{"formula": "Si substituting for Al at the Σ3 (112)[1-10] symmetric tilt grain boundary in L12 Al3Sc", "case": "one solute atom per 1.64 nm²", "xc": "RPBE", "remark": "not checked against measurements; the cut leaves faces that lie above the crystal's plain ones", "Rice-Wang change in the work of separation per solute atom (negative if embrittling) (solute left where the cleavage finds it) [eV]": -0.15}
{"formula": "Ag substituting for Co at the Σ11 (113)[1-10] symmetric tilt grain boundary in fluorite CoSi2", "case": "one solute atom per 0.94 nm²", "xc": "DFT (PBEsol)", "remark": "not checked against measurements; the fracture surfaces are metastable", "Rice-Wang change in the work of separation per solute atom (negative if embrittling) (solute left where the cleavage finds it) [eV]": -1.31}